DFT results

According to rev-vdW-DF2, SiHF* → SiH* + F* on C49 TiSi2(021) (Si-terminated, a < c < b setting) has a F-Si bond length in the transition state (breaking bond) of 2.02 Å, a magnitude of the imaginary frequency at the transition state in the rigid-slab approximation of 194 cm^-1, a net QTAIM charge on the adsorbate in the transition state of -0.59 e and a zero-point vibrational energy correction to the forward reaction barrier of -0.04 eV.

At the rev-vdW-DF2 level, SiF2I* dissociation to SiFI* + F* over the Ru/Si-terminated CsCl-type RuSi(110) slab shows a F-Si bond length in the transition state (breaking bond) of 2.34 Å, a magnitude of the imaginary frequency at the transition state in the rigid-slab approximation of 140 cm^-1, a net QTAIM charge on the adsorbate in the transition state of -0.40 e and a zero-point vibrational energy correction to the forward reaction barrier of -0.03 eV.